r²SCAN gives ε-SnCu3 in Pmmn (cell chosen so that a < b) (remark: not checked against measurements) a ballistic conductance per unit area across the (111) plane of 0.780 ×10¹⁵ S/m² and a direction-averaged specific Sharvin conductance of 0.773 ×10¹⁵ S/m².

TASK predicts that β-CuPd (remark: not checked against measurements) has a ballistic conductance per unit area across the (001) plane of 0.762 ×10¹⁵ S/m², a ballistic conductance per unit area across the (110) plane of 0.661 ×10¹⁵ S/m², a ballistic conductance per unit area across the (111) plane of 0.693 ×10¹⁵ S/m² and a direction-averaged specific Sharvin conductance of 0.701 ×10¹⁵ S/m².

PBEsol predicts that Rh2YB2C in I4/mmm (crystal structure from r2SCAN) has a ballistic conductance per unit area across the (001) plane of 0.540 ×10¹⁵ S/m², a ballistic conductance per unit area across the (100) plane of 0.585 ×10¹⁵ S/m², a ballistic conductance per unit area across the (110) plane of 0.603 ×10¹⁵ S/m², a ballistic conductance per unit area across the (101) plane of 0.577 ×10¹⁵ S/m² and a ballistic conductance per unit area across the (111) plane of 0.595 ×10¹⁵ S/m².

r²SCAN gives FeTaP in Pnma (relaxed using the r2SCAN functional, b the shortest axis and c the longest) a ballistic conductance per unit area across the (001) plane of 0.186 ×10¹⁵ S/m², a ballistic conductance per unit area across the (100) plane of 0.173 ×10¹⁵ S/m², a ballistic conductance per unit area across the (010) plane of 0.226 ×10¹⁵ S/m², a ballistic conductance per unit area across the (110) plane of 0.210 ×10¹⁵ S/m², a ballistic conductance per unit area across the (101) plane of 0.183 ×10¹⁵ S/m² and a ballistic conductance per unit area across the (011) plane of 0.221 ×10¹⁵ S/m².

r2SCAN+SOC gives InPdLu in P-62m (remark: not checked against measurements) a ballistic conductance per unit area across the (0001) plane of 0.617 ×10¹⁵ S/m², a ballistic conductance per unit area across the (10-10) plane of 0.335 ×10¹⁵ S/m², a ballistic conductance per unit area across the (11-20) plane of 0.343 ×10¹⁵ S/m², a ballistic conductance per unit area across the (10-11) plane of 0.602 ×10¹⁵ S/m² and a direction-averaged specific Sharvin conductance of 0.479 ×10¹⁵ S/m².

HSE06 gives anti-Th3P4-type La4Sb3 (crystal structure from r2SCAN) (remark: without dispersion, so weakly bound layers or chains may lie too far apart) a ballistic conductance per unit area across the (001) plane of 0.301 ×10¹⁵ S/m², a ballistic conductance per unit area across the (110) plane of 0.290 ×10¹⁵ S/m² and a ballistic conductance per unit area across the (111) plane of 0.295 ×10¹⁵ S/m².

RPBE gives L21 InCu2Lu (remark: not checked against measurements) a ballistic conductance per unit area across the (001) plane of 0.531 ×10¹⁵ S/m², a ballistic conductance per unit area across the (110) plane of 0.534 ×10¹⁵ S/m², a ballistic conductance per unit area across the (111) plane of 0.569 ×10¹⁵ S/m² and a direction-averaged specific Sharvin conductance of 0.544 ×10¹⁵ S/m².

r²SCAN gives Ca2Ag7 in Cmcm (r2SCAN structure, axes b < a < c) a ballistic conductance per unit area across the (001) plane of 0.468 ×10¹⁵ S/m², a ballistic conductance per unit area across the (100) plane of 0.442 ×10¹⁵ S/m², a ballistic conductance per unit area across the (010) plane of 0.422 ×10¹⁵ S/m², a ballistic conductance per unit area across the (110) plane of 0.427 ×10¹⁵ S/m², a ballistic conductance per unit area across the (101) plane of 0.457 ×10¹⁵ S/m² and a ballistic conductance per unit area across the (011) plane of 0.436 ×10¹⁵ S/m².

r²SCAN predicts that Nb3Sb in Pm-3n (crystal structure from r2SCAN) has a ballistic conductance per unit area across the (001) plane of 0.228 ×10¹⁵ S/m², a ballistic conductance per unit area across the (110) plane of 0.237 ×10¹⁵ S/m² and a ballistic conductance per unit area across the (111) plane of 0.245 ×10¹⁵ S/m².

r²SCAN predicts that HgPt in P4/mmm (crystal structure from r2SCAN) has a ballistic conductance per unit area across the (001) plane of 0.799 ×10¹⁵ S/m², a ballistic conductance per unit area across the (100) plane of 0.597 ×10¹⁵ S/m², a ballistic conductance per unit area across the (110) plane of 0.512 ×10¹⁵ S/m², a ballistic conductance per unit area across the (101) plane of 0.602 ×10¹⁵ S/m² and a ballistic conductance per unit area across the (111) plane of 0.581 ×10¹⁵ S/m².

HSE06 predicts that hcp Ti (remark: not checked against measurements; the lattice has imaginary phonons at 295 K in one or more functionals) has a ballistic conductance per unit area across the (0001) plane of 0.591 ×10¹⁵ S/m², a ballistic conductance per unit area across the (10-10) plane of 0.540 ×10¹⁵ S/m², a ballistic conductance per unit area across the (11-20) plane of 0.548 ×10¹⁵ S/m², a ballistic conductance per unit area across the (10-11) plane of 0.557 ×10¹⁵ S/m² and a direction-averaged specific Sharvin conductance of 0.564 ×10¹⁵ S/m².

PBEsol gives Rh3LuB2 in P6/mmm (remark: not checked against measurements) a ballistic conductance per unit area across the (0001) plane of 0.995 ×10¹⁵ S/m², a ballistic conductance per unit area across the (10-10) plane of 0.318 ×10¹⁵ S/m², a ballistic conductance per unit area across the (11-20) plane of 0.322 ×10¹⁵ S/m², a ballistic conductance per unit area across the (10-11) plane of 0.848 ×10¹⁵ S/m² and a direction-averaged specific Sharvin conductance of 0.601 ×10¹⁵ S/m².

LAK predicts that Sn2Nb in Fddd (structure optimized with r2SCAN, axes chosen so that c > b > a) has a ballistic conductance per unit area across the (001) plane of 0.292 ×10¹⁵ S/m², a ballistic conductance per unit area across the (100) plane of 0.349 ×10¹⁵ S/m², a ballistic conductance per unit area across the (010) plane of 0.407 ×10¹⁵ S/m², a ballistic conductance per unit area across the (110) plane of 0.374 ×10¹⁵ S/m², a ballistic conductance per unit area across the (101) plane of 0.346 ×10¹⁵ S/m² and a ballistic conductance per unit area across the (011) plane of 0.398 ×10¹⁵ S/m².

LAK predicts that CaIr2B2 in Fddd (r2SCAN structure, axes a < b < c) has a ballistic conductance per unit area across the (111) plane of 0.179 ×10¹⁵ S/m².

TASK gives HfIr3 in Pm-3m (remark: not checked against measurements) a ballistic conductance per unit area across the (001) plane of 0.906 ×10¹⁵ S/m², a ballistic conductance per unit area across the (110) plane of 0.877 ×10¹⁵ S/m², a ballistic conductance per unit area across the (111) plane of 0.885 ×10¹⁵ S/m² and a direction-averaged specific Sharvin conductance of 0.890 ×10¹⁵ S/m².

r²SCAN predicts that LaNi2Sn2 in I4/mmm (r2SCAN structure) has a ballistic conductance per unit area across the (001) plane of 0.641 ×10¹⁵ S/m², a ballistic conductance per unit area across the (100) plane of 0.560 ×10¹⁵ S/m², a ballistic conductance per unit area across the (110) plane of 0.554 ×10¹⁵ S/m², a ballistic conductance per unit area across the (101) plane of 0.604 ×10¹⁵ S/m² and a ballistic conductance per unit area across the (111) plane of 0.577 ×10¹⁵ S/m².

r²SCAN gives AgAuZn2 in Fm-3m (remark: not checked against measurements) a ballistic conductance per unit area across the (001) plane of 0.884 ×10¹⁵ S/m², a ballistic conductance per unit area across the (110) plane of 0.864 ×10¹⁵ S/m², a ballistic conductance per unit area across the (111) plane of 0.896 ×10¹⁵ S/m² and a direction-averaged specific Sharvin conductance of 0.880 ×10¹⁵ S/m².

LAK predicts that rhombohedral Cu9S5 (crystal structure from r2SCAN) has a ballistic conductance per unit area across the (0001) plane of 0.149 ×10¹⁵ S/m², a ballistic conductance per unit area across the (10-10) plane of 0.290 ×10¹⁵ S/m², a ballistic conductance per unit area across the (11-20) plane of 0.284 ×10¹⁵ S/m² and a ballistic conductance per unit area across the (10-11) plane of 0.288 ×10¹⁵ S/m².

r2SCAN+SOC predicts that CdAuLa in P-62m (crystal structure from r2SCAN) has a ballistic conductance per unit area across the (0001) plane of 0.500 ×10¹⁵ S/m², a ballistic conductance per unit area across the (10-10) plane of 0.355 ×10¹⁵ S/m², a ballistic conductance per unit area across the (11-20) plane of 0.354 ×10¹⁵ S/m² and a ballistic conductance per unit area across the (10-11) plane of 0.488 ×10¹⁵ S/m².

PBEsol gives TlAuLi2 in F-43m (crystal structure from r2SCAN) (remark: the lattice has imaginary phonons at 295 K in one or more functionals) a ballistic conductance per unit area across the (001) plane of 0.708 ×10¹⁵ S/m², a ballistic conductance per unit area across the (110) plane of 0.697 ×10¹⁵ S/m² and a ballistic conductance per unit area across the (111) plane of 0.711 ×10¹⁵ S/m².

HSE06 gives LaPt4Ge12 in Im-3 (r2SCAN structure) a ballistic conductance per unit area across the (001) plane of 0.429 ×10¹⁵ S/m², a ballistic conductance per unit area across the (110) plane of 0.444 ×10¹⁵ S/m² and a ballistic conductance per unit area across the (111) plane of 0.448 ×10¹⁵ S/m².

HSE06 gives Cs in Fm-3m (r2SCAN structure) a ballistic conductance per unit area across the (001) plane of 0.233 ×10¹⁵ S/m², a ballistic conductance per unit area across the (110) plane of 0.242 ×10¹⁵ S/m² and a ballistic conductance per unit area across the (111) plane of 0.235 ×10¹⁵ S/m².

r2SCAN+SOC gives Ni3Hf in R-3m (crystal structure from r2SCAN) a ballistic conductance per unit area across the (0001) plane of 0.229 ×10¹⁵ S/m², a ballistic conductance per unit area across the (10-10) plane of 0.139 ×10¹⁵ S/m², a ballistic conductance per unit area across the (11-20) plane of 0.136 ×10¹⁵ S/m² and a ballistic conductance per unit area across the (10-11) plane of 0.144 ×10¹⁵ S/m².

r2SCAN+SOC gives Sn6NiLu2 in Cmmm (after r2SCAN structural relaxation, unit cell with a < c < b) a ballistic conductance per unit area across the (111) plane of 0.443 ×10¹⁵ S/m².

r²SCAN gives Pb3InZr5 in P6_3/mcm (crystal structure from r2SCAN) a ballistic conductance per unit area across the (0001) plane of 0.413 ×10¹⁵ S/m², a ballistic conductance per unit area across the (10-10) plane of 0.217 ×10¹⁵ S/m², a ballistic conductance per unit area across the (11-20) plane of 0.219 ×10¹⁵ S/m² and a ballistic conductance per unit area across the (10-11) plane of 0.367 ×10¹⁵ S/m².

PBEsol predicts that face-centered cubic Li (remark: not checked against measurements) has a ballistic conductance per unit area across the (001) plane of 0.764 ×10¹⁵ S/m², a ballistic conductance per unit area across the (110) plane of 0.817 ×10¹⁵ S/m², a ballistic conductance per unit area across the (111) plane of 0.801 ×10¹⁵ S/m² and a direction-averaged specific Sharvin conductance of 0.797 ×10¹⁵ S/m².

HSE06 gives hcp Mg (remark: not checked against measurements) a ballistic conductance per unit area across the (0001) plane of 0.738 ×10¹⁵ S/m², a ballistic conductance per unit area across the (10-10) plane of 0.698 ×10¹⁵ S/m², a ballistic conductance per unit area across the (11-20) plane of 0.708 ×10¹⁵ S/m², a ballistic conductance per unit area across the (10-11) plane of 0.724 ×10¹⁵ S/m² and a direction-averaged specific Sharvin conductance of 0.733 ×10¹⁵ S/m².

r2SCAN+SOC predicts that CaPdIn4 in Cmcm (r2SCAN structure, axes a < c < b) has a ballistic conductance per unit area across the (111) plane of 0.491 ×10¹⁵ S/m².

r²SCAN gives Zr3O in P6_322 (crystal structure from r2SCAN) a ballistic conductance per unit area across the (0001) plane of 0.506 ×10¹⁵ S/m², a ballistic conductance per unit area across the (10-10) plane of 0.234 ×10¹⁵ S/m², a ballistic conductance per unit area across the (11-20) plane of 0.236 ×10¹⁵ S/m² and a ballistic conductance per unit area across the (10-11) plane of 0.414 ×10¹⁵ S/m².

PBEsol predicts that K4P3 in Cmcm (r2SCAN structure, axes a < b < c) (remark: without dispersion, so weakly bound layers or chains may lie too far apart) has a ballistic conductance per unit area across the (001) plane of 0.0618 ×10¹⁵ S/m², a ballistic conductance per unit area across the (100) plane of 0.184 ×10¹⁵ S/m², a ballistic conductance per unit area across the (010) plane of 0.0225 ×10¹⁵ S/m², a ballistic conductance per unit area across the (110) plane of 0.168 ×10¹⁵ S/m², a ballistic conductance per unit area across the (101) plane of 0.174 ×10¹⁵ S/m² and a ballistic conductance per unit area across the (011) plane of 0.0403 ×10¹⁵ S/m².

r2SCAN+SOC predicts that Cd2PdSr in Cmcm (after r2SCAN structural relaxation, unit cell with a < c < b) has a ballistic conductance per unit area across the (001) plane of 0.547 ×10¹⁵ S/m², a ballistic conductance per unit area across the (100) plane of 0.476 ×10¹⁵ S/m², a ballistic conductance per unit area across the (010) plane of 0.311 ×10¹⁵ S/m², a ballistic conductance per unit area across the (110) plane of 0.477 ×10¹⁵ S/m², a ballistic conductance per unit area across the (101) plane of 0.515 ×10¹⁵ S/m² and a ballistic conductance per unit area across the (011) plane of 0.492 ×10¹⁵ S/m².

PBEsol gives CoZr6As2 in P-62m (crystal structure from r2SCAN) a ballistic conductance per unit area across the (0001) plane of 0.783 ×10¹⁵ S/m², a ballistic conductance per unit area across the (10-10) plane of 0.313 ×10¹⁵ S/m², a ballistic conductance per unit area across the (11-20) plane of 0.316 ×10¹⁵ S/m² and a ballistic conductance per unit area across the (10-11) plane of 0.702 ×10¹⁵ S/m².